DFT results

Q: What does r2SCAN give for the (110) surface of Ni(BF4)F in C2/c?
A: The surface energy per unit area is 0.3 J m-2.

Task: estimate the r2SCAN result for the (100) surface of Sc3ZrO in P4/mmm.
Answer: surface energy per unit area 1.2 J m-2